Computed values

At the PBEsol level, orthorhombic La4Au2Zn5Ag in Fmm2 shows a density of electronic states g(E) within roughly 0.4 eV on either side of the Fermi level of 0.777 states/eV per atom and a maximum phonon frequency at Γ (simulation cell) of 181.5 1/cm.
According to SCAN+rVV10, trigonal ZrSn2S2Se4 in P3m1 has a hole effective mass (harmonic mean over directions) of 0.606 m_e.
According to PBEsol, cubic AuLi in P213 has an e-ph coupling constant of 0.351 and an average distance an electron travels between collisions at room temperature of 9.909 nm.
At the PBEsol level, monoclinic Cd4Se2STe in Pm shows an atomic volume of 29 A^3/atom.
According to r2SCAN+SOC, tetragonal Ta6IrPd in I4/mmm has a density of electronic states g(E) within roughly 0.2 eV on either side of the Fermi level of 0.818 states/eV per atom.
According to HSE06, cubic Ti2NbCu in Fm-3m has a bulk modulus of 141 GPa.
According to PBEsol, rhombohedral Be3Zn2S5 in R3m has a frequency of the lowest Γ-point optical mode (negative values denote imaginary frequencies) of 58.97 1/cm, a mean clamped-ion dielectric constant of 5.655, a n_∞ (orientational average) of 2.378 and a birefringence Δn (n_e − n_o) of 0.026.
According to optB88-vdW, tetragonal In3Ge in I4/mmm has an average electron speed at the Fermi level of 9.937 10⁵ m/s.
According to vdW-DF-cx, M-type LuTaO4 in C2/c (-0.5% [001] uniaxial strain) has a calculated minimum vertical band gap of 4.167 eV.
At the PBEsol level, trigonal CsMgSbBr6 in P312 (under 1.5 GPa pressure) shows an atomic volume of 35 A^3/atom.
According to PBEsol, tetragonal Tl2BiOF5 in I4mm has a frequency of the lowest Γ-point optical mode (negative values denote imaginary frequencies) of -43.89 1/cm, a mean clamped-ion dielectric constant of 3.234 and a n_∞ (orientational average) of 1.798.
At the MS2 level, WMoRh2 in Cmmm shows an atomic volume of 14 A^3/atom.
At the r2SCAN level, orthorhombic Si7C in Pmm2 (+1.2% [010] uniaxial strain) shows a first-shell Si bond distance (max.) of 2.421 Å and an average strain perpendicular to the loading direction of -0.317 %.
According to AM05, Ni2Te in P63/mmc has a density of electronic states g(E) within roughly 0.2 eV on either side of the Fermi level of 0.819 states/eV per atom.
According to HSE06, MnAu2Ga in Fm-3m (+2.4% uniaxial strain along [110]) has a net spin moment of 1.1 μB/atom.
According to r2SCAN+D3(BJ), K2SrSnS4 in I-42m (-4.5% biaxial strain in the (001) plane) (remark: without LO-TO splitting) has a highest Γ-point phonon frequency of 340 1/cm.
According to rVV10, triclinic CuAgAl2C2O2Cl8 in P1 (under uniaxial strain of +1.5% in the [010] direction, other dimensions fixed) has a calculated bandgap of 3.4 eV.
At the rMS-RPBEl level, orthorhombic TaMo5 in Cmmm ((001)-plane biaxial strain: +2%) shows a density of electronic states g(E) within roughly 0.2 eV on either side of the Fermi level of 0.507 states/eV per atom.
At the r2SCAN+rVV10 level, orthorhombic Hf2ZrTa3Fe6 in Cmmm shows a density of electronic states g(E) within roughly 0.4 eV on either side of the Fermi level of 0.660 states/eV per atom, a spin polarisation in the vicinity of the Fermi level of 28.03 % and a highest spin moment of any atom of 1.295 μB.
At the OFR2 level, A15 Cr3Si ((111)-plane biaxial strain: -3%) shows a density of electronic states g(E) within roughly 0.2 eV on either side of the Fermi level of 0.640 states/eV per atom, a strain energy per atom of 35.60 meV per atom and a half-trace of the in-plane stress tensor (compression negative) of -18.00 GPa.
At the HSE06 level, monoclinic Tl2Cu6Se3S in Cm shows a hole effective mass (harmonic mean over directions) of 0.430 m_e.
At the rev-vdW-DF2 level, rhombohedral CsInBr2 in R-3m shows an atomic volume of 42 A^3/atom.
At the PET-MAD-S 1.6 (machine-learned potential) level, hexagonal ScGaAlN3 in P63mc shows a frequency of the lowest Γ-point optical mode (negative values denote imaginary frequencies) of 62.82 1/cm, an average κ_L at room temperature of 61.54 W/m-K, a lattice thermal conductivity κ_⊥ (normal to c) at room temperature of 74.22 W/m-K, a c-axis κ_lat at room temperature of 36.17 W/m-K and a κ_l,avg (300 K, no isotope scattering) of 63.17 W/m-K.
According to PBEsol, monoclinic CsBeBrCl2 in Cc (-2.4% [100] uniaxial strain) has an atomic volume of 31 A^3/atom.